First-principles data

orthorhombic Co2Ni3Tb (Cmmm), +1% isotropic strain within the (100) plane by PET-OMat-S (machine-learned potential) → V/N 14 A^3/atom
monoclinic CdS2Zn (Cm) by DFT (PBEsol) → V/N 22 A^3/atom
orthorhombic Ge7Si (Pmm2) by AM05 → V/N 23 A^3/atom
rhombohedral As2HgNa4 (R-3m) by r2SCAN meta-GGA → V/N 28 A^3/atom